Computed values

Crystal, Symmetry, Case, Method, Remark, Result
Ba4SnF10, I4/m, "(101) surface, 10.3 Å film", GAM, doubtful: it includes the strain energy of another functional's geometry, surface energy σ 0.56 J/m2
AgNbPd₁₄, "P4/mmm, #123", "Pd-site Fe (site 1 of 5), 1/28 substitution", GGA-PBEsol, -, substitutional energy -0.28 eV
TiRh5, Cmmm, -, WC, -, DOS near EF (about ±0.2 eV) 1.093 states/eV per atom
strontium yttrate, "Fd-3m, #227", -, GGA-PBEsol, -, direction-averaged optical dielectric constant 3.799; directionally averaged long-wavelength refractive index 1.949; signed birefringence (nε − nω) 0.000
CoHfRhSc, "F-43m, #216", "(110) slab, film thickness 11.2 Å", MACE-MPA-0 (machine-learned potential), -, surface energy σ 1.55 J/m2
Hf₂Rh₃Zr₃, "Immm, #71", -, HSEsol, -, DOS near EF (about ±0.2 eV) 0.675 states/eV per atom
BaMgS2, Pnma, "(001) surface, 13.8 Å film", HISS, doubtful: it includes the strain energy of another functional's geometry, surface energy σ 0.64 J/m2
Ta4CN, C2/m, -, HSE, -, DOS near EF (about ±0.4 eV) 0.317 states/eV per atom
Mo₁₃Ti₃, "Amm2, #38", "Ti-site Hf (next to 12 Mo and 2 Ti), 1/6 substitution", r²SCAN, -, a-axis lattice constant 6.315 angstrom; unit-cell edge length b 8.919 angstrom; length of lattice vector c 8.942 angstrom; mean distance between the dopant and its 14 nearest neighbours 2.948 angstrom; change in average atomic volume 0.869 %
H₆IrNaPb, "F-43m, #216", "(110) slab, film thickness 7.8 Å", HSE, -, theoretical minimum vertical band gap 2.764 eV
Cd₃K₂P₄Sn, "P1, #1", "neutral Cu interstitial, pure-element reservoirs, 30-atom supercell", HSE, doubtful: it includes the strain energy of another functional's geometry, formation energy E_f 0.71 eV
AsBi₂La₆Te₃, "P-1, #2", "neutral vacancy on the Te sublattice (site 1 of 2), pure-element reservoirs, 36-atom supercell", GGA-PBEsol, -, formation energy E_f 4.14 eV